1. Sr2SeO5 (space group I4mm): r²SCAN 4p orbital population per Se atom (occupied states) 1.4, centre of gravity of the occupied Se 4p states with respect to the top of the valence band -5.71 eV, 2p orbital population per O atom (occupied states) 5.0, centre of gravity of the occupied O 2p states with respect to the top of the valence band -2.29 eV
2. Sn4As3Se (space group C2/m): r²SCAN+rVV10 interband imaginary permittivity ε″ at 0.5 eV 72, interband imaginary permittivity ε″ at 0.75 eV 24, interband imaginary permittivity ε″ at 1 eV 6.8, interband imaginary permittivity ε″ at 1.25 eV 4.5, interband imaginary permittivity ε″ at 1.5 eV 12, interband imaginary permittivity ε″ at 2 eV 46
3. ZnNiMnF6 (space group P-31c): r²SCAN+U magnetic ordering (Curie) temperature 55 K, mean-field ordering temperature 77 K, Curie–Weiss temperature -56 K, energy width of the spin-wave spectrum 20 meV, spin stiffness D 61 meV Å², Aex 0.69 pJ/m
4. Ba2Rh2Sb (space group C2/c): r²SCAN+rVV10 average interband ε₂ between 800 and 2500 nm 27
5. FeP3 (space group P-1): r²SCAN modulus of rigidity 135 GPa, tensile modulus 313 GPa, Poisson ratio (ν) 0.16, ρ_calc 4.50 g/cm^3, bulk modulus 152 GPa, universal anisotropy index A^U 0.23
6. NaY2RuO6 (space group P21/c), 99Ru Mössbauer spectrum: r²SCAN isomeric shift of ruthenium referred to Ru metal 0.09 mm/s, quadrupolar coupling constant at the Ru nucleus 0.18 mm/s, EFG Vzz (Ru) 2.39 ×10²¹ V/m², Ru-site field-gradient asymmetry parameter 0.99
7. Sc4PdGa3 (space group Pmm2): r²SCAN interband imaginary permittivity ε″ at 0.5 eV 80, interband imaginary permittivity ε″ at 0.75 eV 46, interband imaginary permittivity ε″ at 1 eV 38, interband imaginary permittivity ε″ at 1.25 eV 29, interband imaginary permittivity ε″ at 1.5 eV 21, interband imaginary permittivity ε″ at 2 eV 14
8. Ca3PdAu (space group P21/c): r²SCAN mean atoms-in-molecules (AIM) charge on Ca 1.31 e, mean atoms-in-molecules (AIM) charge on Pd -1.95 e, mean atoms-in-molecules (AIM) charge on Au -1.97 e